Calculated properties

Crystal & System & Functional & Remark & Result \\
\hline
Pt(001) deposited on Sc$_{2}$Si$_{2}$O$_{7}$(110) & - & r2SCAN+rVV10 with HSE06 band edges & - & n-type barrier height 2.61 eV \\
Pt$_{2}$Si/Si(001) interface, with La segregated at the interface & - & r2SCAN with HSE06 band edges & this method failed its lab check & n-type barrier height 0.42 eV; p-type barrier height 0.70 eV \\
Ti$_{0.3}$Zr$_{0.7}$O$_{2}$ deposited on GaN & - & r2SCAN with hybrid band edges & a learned potential made the glass; this method failed a lab check: barrier for electrons & ΔE$_{c}$ (Ti0.3Zr0.7O2 relative to GaN) 1.056 eV \\
Ta(110) deposited on BeAl$_{2}$O$_{4}$(100) & - & r2SCAN+rVV10 with HSE06 band edges & - & n-type barrier height 4.19 eV \\
Pd$_{2}$Ge/3C-SiC(110) interface & - & r2SCAN with HSE06 band edges & this method failed its lab check & n-type barrier height 0.61 eV; p-type barrier height 1.61 eV \\
arsenic replacing silicon at the interface between Ti$_{5}$Si$_{3}$(10-11) and Si(001) & sheet concentration of 1.69×10¹⁴ atoms/cm² & DFT (r2SCAN) & another sort of site lies lower; an idealized interface; this method failed its lab check & barrier height for electrons (Φ$_{B}$,n) 0.11 eV; Schottky barrier height for holes 0.67 eV \\
Bi(01-12) (R-3m) contact on GdNbO$_{4}$(110) (C2/c) & - & r2SCAN+rVV10 with HSE06 band edges & this method failed a lab check: a barrier's change between two metals on one substrate; 4f levels left out & n-type barrier height 2.28 eV; p-type barrier height 2.91 eV \\
C49-TiSi2 on Si(111), with segregated Al & - & r2SCAN with HSE06 band edges & this method failed its lab check & n-type barrier height 0.47 eV; p-type barrier height 0.65 eV \\
W$_{2}$B(101) (I4/mcm) contact on ZnTe(110) (F-43m) & - & r2SCAN+rVV10 with HSE06 band edges & this method failed a lab check: a barrier's change between two metals on one substrate & n-type barrier height 1.12 eV; p-type barrier height 0.91 eV \\
single-layer SnSe$_{2}$ supported on TiTe$_{2}$ & - & r2SCAN+rVV10 with HSE06 band edges & this method failed a lab check: a barrier's change between two contacts, against spectra & n-type barrier height 0.241 eV; p-type barrier height 1.194 eV \\
WSi$_{2}$/Si(110) interface, with Cl segregated at the interface & - & r2SCAN with HSE06 band edges & this method failed its lab check & n-type barrier height 0.35 eV; p-type barrier height 0.77 eV \\
Pm-3m Ti3AlN(111) on P-3m1 La2O3(0001) & - & r2SCAN+rVV10 with HSE06 band edges & this method failed a lab check: a barrier's change between two metals on one substrate & n-type barrier height 1.23 eV; p-type barrier height 4.04 eV \\